## YSc2In2N5 in R3m, +0.75% uniaxial strain along [11-20]
PET-OMAD-S (machine-learned potential) results
total energy per atom referenced to zero strain: 0.589 meV/atom
σ_uniaxial (tensile > 0): 2.064 GPa